Calculated properties

formula & theory & result & measured \\
\hline
chalcopyrite CuGaS$_{2}$ & r2SCAN+rVV10 & theoretical band gap E$_{g}$ 1.28 eV & band gap 2.38 eV (chalcopyrite, 298 K) \\
chromite (Cr$_{2}$FeO$_{4}$) & PBE0 & bulk modulus B 197 GPa & bulk modulus 203.3 GPa (chromite, spinel, single crystal, 298 K, adiabatic) \\